DFT results

compound & symmetry & theory & remark & E_mix (ref. BeCN2 and MgCN2, both I-4m2) [meV atom⁻¹] \\
\hline
MgBeC2N4 & C222 & RPA@r²SCAN & doubtful: it includes the strain energy of another functional's geometry & 4.113 \\
Be3MgC4N8 & I222, no. 23 & DFT (PBEsol) & - & -5.984 \\